First-principles data

film of HfO₂ on SiO₂-covered Si(110), Si atom (bonded to 3 O at 1.61 to 1.67 Å and 1 Si at 2.31 Å; 1.3 Å from the defect's centre; 1.4 Å into the amorphous SiO2 from the SiO2/HfO2 interface nearest the channel's upper face) at an O vacancy (charge 0; 2.5 Å into the amorphous SiO2 from the Si/SiO2 interface at the channel's upper face) in a stack
functional: HSE06 ΔSCF
remark: atoms' shifts narrowly missed their lab check; one small model of the interface; the frozen core made Si's shifts 12% too large in test molecules
XPS binding-energy shift of Si 2p from the same atom's defect-free value: -0.65 eV

H-covered 4H-SiC(0001) with one adatom bound to each topmost Si, etch step (*C)3SiH + I(g) → (*C)3Si• + HI(g) (I• taking H), 0.98 nm² cell
functional: rev-vdW-DF2//r2SCAN+rVV10
remark: r2SCAN+rVV10 missed its lab check on barriers; no saddle was found; on the hexagonally stacked one of this polytype's two terraces; semilocal DFT tends to lower or remove radicals' barriers
activation barrier relative to the adsorbed reactants: 0.93 eV

gas-phase dissociation ZrCpBr3⁺ → ZrBr3⁺ + Cp
functional: ωB97M-V//ωB97X-D3(BJ)
remark: not checked against measurements
energy of dissociation at 0 K: 2.77 eV

isolated Ag⁰–In⁰ atom pair, lowest electronic state found, classical scattering by the repulsive part of the potential, by centre-of-mass energy
functional: scalar-relativistic MP2
remark: not checked against measurements
diffusion cross-section Q⁽¹⁾ at E = 100 eV: 5.39 Å²
diffusion cross-section Q⁽¹⁾ at E = 300 eV: 3.50 Å²

the gas-phase dissociative ionization e⁻ + AlMeBr → AlBr + CH3⁺ + 2 e⁻
functional: r2SCAN-D4//ωB97X-D3(BJ)
remark: not checked against measurements
thermochemical reaction threshold ΔE(0 K): 11.76 eV

reaction RhCp(CO)* → Rh(CO)* + (Cp)* on Rh(211)
functional: RPBE//rev-vdW-DF2
remark: this method puts whole depositions too far uphill
reaction energy with each species adsorbed separately: -0.04 eV

amorphous Al₂O₃ with 7.2 OH/nm², reaction O-H* + MoO2Cl2 → O-MoO2Cl* + HCl at a full inhibitor layer of butylamine (bound by BuNH2 + OH* → C4H10N* + H2O; 3.6 per nm²), 1.11 nm² cell, gas at 10 Pa
functional: transition-state theory on rev-vdW-DF2//r2SCAN+rVV10
remark: not checked against measurements; an unconfirmed saddle; one patch of a glass that a learned potential made; the slab has a lower form; with estimated vibrations
Ea(from adsorbed state, 400 °C) in the Arrhenius rate law: 0.66 eV
log10 of the rate constant from the adsorbed state in s⁻¹ at 400 °C: 8.3
log10(k_−1/s⁻¹) for the reverse step at 400 °C: 12.0
log10 of the reaction probability at 400 °C: -3.8

WCl₆(a) + Si(a) → WCl₅(a) + SiCl(a) on tetragonal WSi₂(112) (Si-terminated)
functional: rev-vdW-DF2
r(W···Cl) of the scissile bond in the transition structure: 4.19 Å
chlorine-silicon distance in the activated complex (bond being formed): 2.25 Å
TS imaginary mode frequency with a frozen slab (absolute value): 95 cm^-1
net Bader charge on the adsorbate in the activated complex: -0.87 e
change in forward activation energy on including zero-point energy: 0.00 eV

elementary step *SiN → *N + *Si on the Al/Co-terminated (110) surface of CoAl
functional: RPBE//rev-vdW-DF2
activation barrier relative to the adsorbed reactant: 0.78 eV

surface decomposition of CH₃I* to CH₃* + I* on the Si termination of CoSi₂(111)
functional: RPBE//rev-vdW-DF2
remark: the reactant is unbound in this method, so this means little
activation barrier relative to the adsorbed reactant: 0.75 eV

CH₃CH₂CH₂CH(a) → CH₃CH₂CH₂C(a) + H(a) on CoSi(100)-Co/Si
functional: rev-vdW-DF2
remark: not checked against measurements
reaction energy with each species adsorbed separately: 0.20 eV

free-standing (100) nanosheet of β-Ga₂O₃ (C2/m) containing 6 layers of cations, indexed on a 12.2 × 3.0 × 5.8 Å cell, 2×1 cell, with 1 × (O replaced by 2 Cl) on each face per 35 Å² cell
functional: r2SCAN+rVV10
remark: not checked against measurements
average nearest-neighbour bond length in cation plane 1 counted inwards from the surface (mean of upper and lower faces): 1.938 Å
average nearest-neighbour bond length in cation plane 2 counted inwards from the surface (mean of upper and lower faces): 1.931 Å
average nearest-neighbour bond length in cation plane 3 counted inwards from the surface (mean of upper and lower faces): 1.930 Å